Simulation summary

When HfTiS4 (#164) (+2% isotropic strain within the (0001) plane) is calculated with HSE06 hybrid DFT, the calculated band gap is 0.86 eV. We ran GGA-PBE on HfTiN (Cmmm) and found that its formation enthalpy is -1.29 eV/atom. We ran PET-OMat-S (machine-learned potential) on KLiSnN2 (#115) (-1% isotropic strain within the (100) plane) and found that its V/N is 17.4 Å³/atom. When GaAl2As3 (P3m1) (+1.6% uniaxial strain along [1-100]) is calculated with MS2, the average electron effective mass is 0.10 m₀.